DFT results

Calculations on the reaction [C4H9O3P]H* + HfCl4 → [C4H9O3P]HfCl3* + HCl at a full inhibitor layer of butylphosphonic acid (bound by BuPO3H2 + OH* → PC4H10O3* + H2O; 0.7 per nm²) on SiOCH, modeled as methylated amorphous SiO2 with 2.8 Si-CH3 and 1.4 OH per nm² (in-plane cell area 1.45 nm², pressure of the gas 10 Pa) with transition-state theory on r2SCAN+rVV10 (remark: not checked against measurements; a chelated product may be lower; no saddle was found; one patch of a glass that a learned potential made; the products lie above the transition state; the slab may have a lower form; with estimated vibrations) yield a log10 of the site-normalized net reaction rate in s⁻¹ at 150 °C, with competing channels neglected of 0.2, a log10 of the site-normalized net reaction rate in s⁻¹ at 250 °C, with competing channels neglected of 3.2 and a log10 of the site-normalized net reaction rate in s⁻¹ at 350 °C, with competing channels neglected of 4.0.